compound & symmetry & system & method & remark & result \\
\hline
TiWC & P3m1 & - & DFT (LDA) & doubtful: it includes the strain energy of another functional's geometry & formation enthalpy -0.53 eV/atom \\
trigonal TiZrHfN3 & No. 156 & neutral V_Hf, 24-atom cell & DFT (r2SCAN) & - & near-Fermi-level density of states (DOS, window half-width ≈ 0.4 eV) 0.305 states/eV per atom \\
cubic ordered HgTe0.25S0.75 & No. 215 & - & PET-OMat-S (machine-learned potential) & - & bulk modulus B0 44 GPa \\
trigonal TaBaSbO6 & No. 149 & - & DFT (PBEsol) & - & C13 51.10 GPa; C33 94.68 GPa; C44 32.92 GPa; ν (Hill average) 0.316; vL (polycrystal) 4.777 km/s; polycrystalline shear wave velocity 2.476 km/s \\